Computed values

gas-phase ion-pair formation e⁻ + Rh(cod) → Rh⁻ + cod⁺ + e⁻, cod: 1,5-cyclooctadiene / ωB97M-V//ωB97X-D3(BJ) (remark: not checked against measurements; an atom's spin-orbit lowering may be too small) / thermochemical threshold E_th(0 K): 10.28 eV
gas-phase ion-pair formation e⁻ + GeMe(vinyl) → GeMe⁺ + C2H3⁻ + e⁻ / B2GP-PLYP-D3(BJ)//ωB97X-D3(BJ) (remark: not checked against measurements) / thermochemical threshold E_th(0 K): 9.58 eV
gas-phase dissociative ionization e⁻ + AlCl2(Me-amd) → AlCl2 + Me-amd⁺ (rearranged) + 2 e⁻, Me-amd: N,N'-dimethylacetamidinato / r2SCAN-D4//ωB97X-D3(BJ) (remark: not checked against measurements) / thermochemical threshold E_th(0 K): 13.31 eV
fragmentation of an isolated SeH(NCO) molecule into SeH⁻ and NCO upon electron attachment / B2GP-PLYP-D3(BJ)//ωB97X-D3(BJ) (remark: not checked against measurements) / thermochemical threshold E_th(0 K): 0.48 eV
formation of the SO⁺/O⁻ ion pair in electron collisions with free SO2 molecules / PBE0-D3(BJ)//ωB97X-D3(BJ) (remark: not checked against measurements) / thermochemical threshold E_th(0 K): 14.47 eV
the gas-phase dissociative ionization e⁻ + ZnCl(OEt) → Zn(OEt)⁺ + Cl + 2 e⁻ / PBE0-D3(BJ)//ωB97X-D3(BJ) (remark: not checked against measurements) / thermochemical threshold E_th(0 K): 12.58 eV
electron-induced heterolysis SiF2(SH) → SiF2⁺ + SH⁻ in the gas phase / PBE0-D3(BJ)//ωB97X-D3(BJ) (remark: not checked against measurements) / thermochemical threshold E_th(0 K): 10.38 eV
gas-phase dissociative ionization e⁻ + GaCl2(StBu) → GaCl(StBu)⁺ + Cl + 2 e⁻ / r2SCAN-D4//ωB97X-D3(BJ) (remark: not checked against measurements) / thermochemical threshold E_th(0 K): 11.23 eV
SrBr + Br⁻ channel of DEA to gaseous SrBr2 / r2SCAN-D4//ωB97X-D3(BJ) (remark: not checked against measurements) / thermochemical threshold E_th(0 K): 1.04 eV
the gas-phase dissociative ionization e⁻ + Se(OH)2 → Se(OH) + OH⁺ + 2 e⁻ / CCSD(T)//ωB97X-D3(BJ) (remark: not checked against measurements) / thermochemical threshold E_th(0 K): 15.82 eV
the gas-phase dissociative ionization e⁻ + RhH(OAc)2 → RhH(OAc) + OAc⁺ (rearranged) + 2 e⁻ / B2GP-PLYP-D3(BJ)//ωB97X-D3(BJ) (remark: not checked against measurements) / thermochemical threshold E_th(0 K): 11.77 eV
gas-phase dissociative ionization e⁻ + InCl2(StBu) → InCl(StBu)⁺ + Cl + 2 e⁻ / ωB97M-V//ωB97X-D3(BJ) (remark: not checked against measurements) / thermochemical threshold E_th(0 K): 10.88 eV
electron-attachment-induced fragmentation of vapor-phase AsH2Br into AsHBr⁻ and neutral H / CCSD(T)//ωB97X-D3(BJ) (remark: not checked against measurements) / thermochemical threshold E_th(0 K): 1.30 eV
dissociative (e,2e) ionization of gas-phase C2F5I to CF3⁺ and neutral CF2I, parent molecule: pentafluoroiodoethane / ωB97M-V//ωB97X-D3(BJ) / thermochemical threshold E_th(0 K): 12.85 eV
gas-phase ion-pair formation e⁻ + HfCl3(OMe) → HfCl3⁻ + OCH3⁺ (rearranged) + e⁻ / r2SCAN-D4//ωB97X-D3(BJ) (remark: not checked against measurements) / thermochemical threshold E_th(0 K): 11.52 eV
gas-phase ion-pair formation e⁻ + SiI(NMe2) → SiI⁺ + NMe2⁻ + e⁻ / CCSD(T)//ωB97X-D3(BJ) (remark: not checked against measurements) / thermochemical threshold E_th(0 K): 10.61 eV